DFT results

wurtzite GaN with Yb on 8.33% of the cation sites, stress-free, one quasi-random Ga44Yb4N48 cell, single domain by r2SCAN meta-GGA (remark: the same calculation in r2SCAN+rVV10 missed its lab check) → piezoelectric strain coefficient d$_{33}$ 4.3 pm/V, piezoelectric strain coefficient d$_{31}$ -2.0 pm/V, piezoelectric strain coefficient d$_{15}$ -3.1 pm/V, effective thin-film piezoelectric constant d33,f, clamped in plane, along c 3.00 pm/V
H-free a-SiO_xC_y with 9 at.% C (cell composition Si$_{42}$C$_{10}$O$_{64}$), reaction Si-O + H2 → Si-H + H-O of one molecule with one Si-O bond, attack on the Si of an SiO4 unit at one 1.67 Å bond chosen for a low saddle point, leaving O shared by 2 Si with a bridging angle of 158° by r²SCAN on r²SCAN+rVV10 geometries (remark: not checked against measurements; the glass is a bond-switching model) → relative energy ΔE of the reactant complex (free gas + empty glass = 0) -0.03 eV